First-principles data

We ran CCSD(T)//ωB97X-D3(BJ) on the gas-phase ion-pair formation e⁻ + ReO(OMe) → Re(OMe)⁺ + O⁻ + e⁻ (remark: not checked against measurements; some of this molecule's thresholds have a large triples correction) and found that its thermochemical threshold energy at 0 K is 12.93 eV.

When the gas-phase dissociative electron attachment e⁻ + Hf(vinyl)(OMe)3 → Hf(OMe)3⁻ + C2H3 is calculated with PBE0-D3(BJ)//ωB97X-D3(BJ) (remark: not checked against measurements), the thermochemical threshold energy at 0 K is 3.33 eV.

When electron-impact cracking of TiOBr2 gas to TiOBr⁺ + Br + 2e⁻ is calculated with r2SCAN-D4//ωB97X-D3(BJ) (remark: not checked against measurements), the thermochemical threshold energy at 0 K is 11.88 eV.

When the dissociation of an isolated AlFCl molecule into AlCl and F⁻ upon capture of a free electron is calculated with B2GP-PLYP-D3(BJ)//ωB97X-D3(BJ) (remark: not checked against measurements), the thermochemical threshold energy at 0 K is 1.28 eV.

When the EI fragmentation SnH2(OH2) + e⁻ → [H2O]⁺ + SnH2 + 2e⁻ (gas phase) is calculated with CCSD(T)//ωB97X-D3(BJ) (remark: not checked against measurements), the thermochemical threshold energy at 0 K is 12.99 eV.

When the gas-phase ion-pair formation e⁻ + Si(NMe2)3(NEtMe) → Si(NMe2)2(NEtMe)⁺ + NMe2⁻ + e⁻ is calculated with PBE0-D3(BJ)//ωB97X-D3(BJ) (remark: not checked against measurements), the thermochemical threshold energy at 0 K is 8.54 eV.

We ran PBE0-D3(BJ)//ωB97X-D3(BJ) on the gas-phase dissociative ionization e⁻ + AlMe(hfac) → Al(hfac) + CH3⁺ + 2 e⁻ (hfac: hexafluoroacetylacetonato) (remark: not checked against measurements) and found that its thermochemical threshold energy at 0 K is 13.06 eV.

When the reaction SiF3Br(g) + e⁻ → SiF3⁻(g) + Br(g) is calculated with r2SCAN-D4//ωB97X-D3(BJ) (remark: not checked against measurements), the thermochemical threshold energy at 0 K is 2.02 eV.

We ran PBE0-D3(BJ)//ωB97X-D3(BJ) on the gas-phase dissociative ionization e⁻ + Ti(allyl)Cl3 → TiCl3⁺ + allyl + 2 e⁻ (remark: not checked against measurements) and found that its thermochemical threshold energy at 0 K is 10.70 eV.

We ran PBE0-D3(BJ)//ωB97X-D3(BJ) on the gas-phase dissociative ionization e⁻ + Hacnac → CH3NHC(CH3)CHCO⁺ + CH3 + 2 e⁻ (parent molecule: 4-methylamino-3-penten-2-one) and found that its thermochemical threshold energy at 0 K is 9.13 eV.

When the gas-phase dissociative ionization e⁻ + Pt(PF3)4 → Pt(PF3)3 + PF3⁺ + 2 e⁻ is calculated with r2SCAN-D4//ωB97X-D3(BJ) (remark: not checked against measurements), the thermochemical threshold energy at 0 K is 12.43 eV.

When electron-impact cracking of BrCN gas to CBr⁺ + N + 2e⁻ (parent molecule: cyanogen bromide) is calculated with PBE0-D3(BJ)//ωB97X-D3(BJ), the thermochemical threshold energy at 0 K is 16.93 eV.

We ran PBE0-D3(BJ)//ωB97X-D3(BJ) on the reaction TaCl5(C2H4)(g) + e⁻ → TaCl4(C2H4)⁻(g) + Cl(g) (remark: not checked against measurements) and found that its thermochemical threshold energy at 0 K is 0.26 eV.

We ran CCSD(T)//ωB97X-D3(BJ) on electron-impact cracking of CrOF2 gas to CrOF⁺ + F + 2e⁻ (remark: not checked against measurements; some of this molecule's thresholds have a large triples correction; spin-contaminated) and found that its thermochemical threshold energy at 0 K is 14.39 eV.

We ran ωB97M-V//ωB97X-D3(BJ) on the gas-phase dissociative ionization e⁻ + SbH2Me → SbHMe⁺ + H + 2 e⁻ (remark: not checked against measurements) and found that its thermochemical threshold energy at 0 K is 10.77 eV.

We ran r2SCAN-D4//ωB97X-D3(BJ) on the process e⁻ + B(NH3) → B⁻ + NH3 (DEA, gas phase) (remark: not checked against measurements; the neutral has a lower form) and found that its thermochemical threshold energy at 0 K is 0.17 eV.

We ran r2SCAN-D4//ωB97X-D3(BJ) on the gas-phase dissociative electron attachment e⁻ + LaMe2(OH) → LaMe2⁻ + OH (remark: not checked against measurements) and found that its thermochemical threshold energy at 0 K is 4.53 eV.

We ran ωB97M-V//ωB97X-D3(BJ) on the gas-phase dissociative electron attachment e⁻ + c-C4H6F2 → C4H6F (SMILES F[C]1CCC1) + F⁻ (parent molecule: 1,1-difluorocyclobutane) (remark: not checked against measurements) and found that its thermochemical threshold energy at 0 K is 1.94 eV.

We ran ωB97M-V//ωB97X-D3(BJ) on I⁺ fragment ion production via e⁻ + CI3 → CI2 + I⁺ + 2e⁻ in the gas phase (remark: not checked against measurements) and found that its thermochemical threshold energy at 0 K is 12.20 eV.

We ran B2GP-PLYP-D3(BJ)//ωB97X-D3(BJ) on dissociative electron capture by RuS to give Ru + S⁻ in the gas phase (remark: not checked against measurements; an atom's spin-orbit lowering may be too small) and found that its thermochemical threshold energy at 0 K is 2.08 eV.

We ran B2GP-PLYP-D3(BJ)//ωB97X-D3(BJ) on the gas-phase dissociative electron attachment e⁻ + Si(OMe)4 → Si(OMe)3 + OCH3⁻ (remark: not checked against measurements) and found that its thermochemical threshold energy at 0 K is 3.81 eV.

We ran ωB97M-V//ωB97X-D3(BJ) on the gas-phase dissociative ionization e⁻ + SiF4(NMe3) → SiF3(NMe3)⁺ + F + 2 e⁻ (remark: not checked against measurements) and found that its thermochemical threshold energy at 0 K is 11.61 eV.

When the gas-phase ion-pair formation e⁻ + GaMe2(NHMe) → GaMe2⁻ + NHMe⁺ (rearranged) + e⁻ is calculated with CCSD(T)//ωB97X-D3(BJ) (remark: not checked against measurements), the thermochemical threshold energy at 0 K is 8.70 eV.

When the gas-phase ion-pair formation e⁻ + CH2(SiMe3)2 → (CH3)2SiCH2Si(CH3)3⁺ (rearranged) + CH3⁻ + e⁻ (parent molecule: bis(trimethylsilyl)methane) is calculated with CCSD(T)//ωB97X-D3(BJ) (remark: not checked against measurements), the thermochemical threshold energy at 0 K is 9.66 eV.

We ran ωB97M-V//ωB97X-D3(BJ) on the gas-phase dissociative ionization e⁻ + Ta(NtBu)Br → TaBr⁺ + NtBu + 2 e⁻ (remark: not checked against measurements; a ground state's spin is unsure; spin-contaminated) and found that its thermochemical threshold energy at 0 K is 13.34 eV.

We ran r2SCAN-D4//ωB97X-D3(BJ) on the gas-phase dissociative electron attachment e⁻ + PtMe3 → PtMe2 + CH3⁻ (remark: not checked against measurements) and found that its thermochemical threshold energy at 0 K is 1.42 eV.

We ran ωB97M-V//ωB97X-D3(BJ) on the gas-phase dissociative electron attachment e⁻ + AlCl(NMe3) → Al(NMe3) + Cl⁻ (remark: not checked against measurements) and found that its thermochemical threshold energy at 0 K is 1.74 eV.

We ran ωB97M-V//ωB97X-D3(BJ) on the gas-phase dissociative electron attachment e⁻ + In(iPr-fmd)2 → In(iPr-fmd) + iPr-fmd⁻ (iPr-fmd: N,N'-diisopropylformamidinato) (remark: not checked against measurements) and found that its thermochemical threshold energy at 0 K is -0.41 eV.

We ran CCSD(T)//ωB97X-D3(BJ) on the gas-phase dissociative electron attachment e⁻ + TiFCl → TiF + Cl⁻ (remark: not checked against measurements) and found that its thermochemical threshold energy at 0 K is 1.56 eV.

We ran B2GP-PLYP-D3(BJ)//ωB97X-D3(BJ) on the gas-phase dissociative electron attachment e⁻ + PH2(NCO) → PH(NCO) + H⁻ (remark: not checked against measurements) and found that its thermochemical threshold energy at 0 K is 2.63 eV.

When gas-phase SiH3⁺ production via e⁻ + SiH3(NCO) → SiH3⁺ + NCO + 2e⁻ is calculated with r2SCAN-D4//ωB97X-D3(BJ) (remark: not checked against measurements), the thermochemical threshold energy at 0 K is 13.08 eV.

We ran B2GP-PLYP-D3(BJ)//ωB97X-D3(BJ) on the gas-phase ion-pair formation e⁻ + SiMe2(OiPr) → SiMe(OiPr)⁺ + CH3⁻ + e⁻ (remark: not checked against measurements) and found that its thermochemical threshold energy at 0 K is 9.84 eV.